## sodium chromium selenide (NaCrSe2) (space group R-3m), at a temperature of 600 K
r2SCAN results
frequency below which heat is carried (50%): 89 cm-1
frequency below which heat is carried (90%): 152 cm-1

## barium magnesium phosphide (Ba2MgP2) (space group Ibam), at a temperature of 600 K
r2SCAN+rVV10 results
frequency below which heat is carried (50%): 37 cm-1
frequency below which heat is carried (90%): 167 cm-1

## ZnFeP2O7 (space group P-1), at 600 K
r2SCAN+U results
frequency below which heat is carried (50%): 81 cm-1
frequency below which heat is carried (90%): 416 cm-1

## scandium aluminum oxide (Sc3Al5O12) (space group Ia-3d), at a temperature of 600 K
r2SCAN results
frequency below which heat is carried (50%): 75 cm-1
frequency below which heat is carried (90%): 347 cm-1

## AsP5 (space group Cm), at 300 K
r2SCAN+rVV10 results
frequency below which heat is carried (50%): 77 cm-1
frequency below which heat is carried (90%): 172 cm-1

## Ca10(PO4)6Te (space group P-3), at a temperature of 300 K
r2SCAN results
frequency below which heat is carried (50%): 68 cm-1
frequency below which heat is carried (90%): 234 cm-1

## RbGaSbH (space group P3m1), at a temperature of 300 K
r2SCAN+rVV10 results
frequency below which heat is carried (50%): 51 cm-1
frequency below which heat is carried (90%): 91 cm-1

## yttrium manganese tin sulfide (Y6MnSn2S14) (space group P3), at a temperature of 600 K
r2SCAN results
frequency below which heat is carried (50%): 38 cm-1
frequency below which heat is carried (90%): 110 cm-1

## As2TeSe2 (space group C2/m), at a temperature of 300 K
r2SCAN+rVV10 results
frequency below which heat is carried (50%): 37 cm-1
frequency below which heat is carried (90%): 94 cm-1

## palladium gallium chromium oxide (PdGaCrO6) (space group P42nm), at a temperature of 300 K
r2SCAN results
frequency below which heat is carried (50%): 87 cm-1
frequency below which heat is carried (90%): 201 cm-1

## IrO2F (space group Cc), at a temperature of 300 K
r2SCAN results
frequency below which heat is carried (50%): 71 cm-1
frequency below which heat is carried (90%): 130 cm-1

## Al2Sn(BO3)2F2 (space group I41/amd), at 600 K
r2SCAN results
frequency below which heat is carried (50%): 64 cm-1
frequency below which heat is carried (90%): 246 cm-1

## Sn2Se3S (space group Pm), at a temperature of 300 K
r2SCAN+rVV10 results
frequency below which heat is carried (50%): 48 cm-1
frequency below which heat is carried (90%): 102 cm-1

## Dy(SeO3)Cl (space group Pnma), at 300 K
r2SCAN results
frequency below which heat is carried (50%): 44 cm-1
frequency below which heat is carried (90%): 145 cm-1

## α-titanium nitride bromide, at a temperature of 600 K
r2SCAN+rVV10 results
frequency below which heat is carried (50%): 83 cm-1
frequency below which heat is carried (90%): 504 cm-1

## Sr2Ga2SiO7 (space group P21), at 600 K
r2SCAN results
frequency below which heat is carried (50%): 44 cm-1
frequency below which heat is carried (90%): 180 cm-1